Simulation summary

Compound  Symmetry  System  Theory  Result
BaMnGa2Ge (barium manganese gallium germanide)  P4/mmm, no. 123  -  WC  lowest optical phonon frequency at Γ (imaginary shown as negative) 93.57 cm⁻¹
hexagonal-diamond Ge  P63/mmc  +4.5% shear strain between [0001] and [11-20]  r²SCAN  lowest optical phonon frequency at Γ (imaginary shown as negative) 58.15 cm⁻¹
Ca4Cd2SbAsBi2  Cm  on the lattice of Ca4Zn2SbAsBi2  GGA-PBEsol  lowest optical phonon frequency at Γ (imaginary shown as negative) 38.59 cm⁻¹
Zr3S3SeTe2  Cm, no. 8  +3% biaxial strain in the (001) plane  r2SCAN+D3(BJ)  lowest optical phonon frequency at Γ (imaginary shown as negative) 41.71 cm⁻¹
Al4NP2Sb  P-4m2, no. 115  -  r²SCAN  lowest optical phonon frequency at Γ (imaginary shown as negative) 72.20 cm⁻¹
ordered Ga0.625Al0.375Sb  R3m, no. 160  -  r²SCAN  lowest optical phonon frequency at Γ (imaginary shown as negative) 25.42 cm⁻¹; lattice thermal conductivity (κ_xx + κ_yy + κ_zz)/3 at 300 K 31.77 W/m-K; κ_lat ⊥ c at 300 K 35.47 W/m-K; c-axis κ_lat at 300 K 24.36 W/m-K; orientation-averaged phonon thermal conductivity at 300 K for isotopically pure material 32.46 W/m-K
CuIn4Sb4S  R3m, no. 160  -  PET-OMat-S (machine-learned potential)  lowest optical phonon frequency at Γ (imaginary shown as negative) -101.0 cm⁻¹
K2Li2SrP2 (potassium lithium strontium phosphide)  R-3m, no. 166  -  MACE-MPA-0 (machine-learned potential)  lowest optical phonon frequency at Γ (imaginary shown as negative) 65.90 cm⁻¹
K2SiGeH6  Pm, no. 6  -  r²SCAN  lowest optical phonon frequency at Γ (imaginary shown as negative) 71.27 cm⁻¹; ε_∞ (isotropic average) 3.557; polarization-averaged long-wavelength refractive index 1.886
LaLu2In3 intermetallic  P4/mmm, no. 123  -  r²SCAN  lowest optical phonon frequency at Γ (imaginary shown as negative) 59.24 cm⁻¹
Mg3Zn4O7 (magnesium zinc oxide)  R3m, no. 160  +3% biaxial strain in the (0001) plane, other dimensions held  r²SCAN  lowest optical phonon frequency at Γ (imaginary shown as negative) 50.92 cm⁻¹; ε_∞ (isotropic average) 3.698; polarization-averaged long-wavelength refractive index 1.923
MnP-type PtGe  Pnma, no. 62  -  r²SCAN  lowest optical phonon frequency at Γ (imaginary shown as negative) 38.27 cm⁻¹